Within LDA, CsIBr6 [C2/m] (remark: doubtful: it includes the strain energy of another functional's geometry) is found to have an energy difference ΔE with respect to the P-1 phase of 52.55 meV/atom.